When MnNbVO6 (No. 8) (at a temperature of 300 K) is calculated with r²SCAN+U, the phonon thermal conductivity in the a direction inside one 100 nm grain is 1.7 W/(m·K), the b-axis lattice thermal conductivity of a single 100 nm grain is 3.1 W/(m·K) and the c-axis κph within one 100 nm crystallite is 1.6 W/(m·K). We ran r²SCAN+rVV10 on Ba4HfS6 (R-3c) (at 600 K) and found that its phonon thermal conductivity in the a direction inside one 100 nm grain is 0.71 W/(m·K), its b-axis lattice thermal conductivity of a single 100 nm grain is 0.71 W/(m·K) and its c-axis κph within one 100 nm crystallite is 0.94 W/(m·K). When BaY2S4 (No. 62) (at a temperature of 300 K) is calculated with r²SCAN+rVV10, the phonon thermal conductivity in the a direction inside one 100 nm grain is 1.6 W/(m·K), the b-axis lattice thermal conductivity of a single 100 nm grain is 3.7 W/(m·K) and the c-axis κph within one 100 nm crystallite is 1.6 W/(m·K). When YPS (No. 62) (at a temperature of 300 K) is calculated with r2SCAN, the phonon thermal conductivity in the a direction inside one 100 nm grain is 5.2 W/(m·K), the b-axis lattice thermal conductivity of a single 100 nm grain is 6.6 W/(m·K) and the c-axis κph within one 100 nm crystallite is 2.4 W/(m·K).